- regular O atom near the a-Al2O3/a-InGa3Zn2O8 interface, 0.4 Å into the amorphous Al2O3 from interface 2, total charge +1, reaction: O-H → H on another O, sought towards the channel's middle: DFT (r2SCAN) (remark: one path at one site in one model; the start is hardly a minimum; only H's modes are counted, with one too many at the saddle; not checked against measurements) zero-point correction to the forward barrier (with hydrogen) -0.051 eV, zero-point correction to the forward barrier (with deuterium) -0.036 eV, zero-point correction to the reverse barrier (with hydrogen) -0.094 eV, zero-point correction to the reverse barrier (with deuterium) -0.066 eV, zero-point correction to the reaction energy (with hydrogen) 0.042 eV, zero-point correction to the reaction energy (with deuterium) 0.030 eV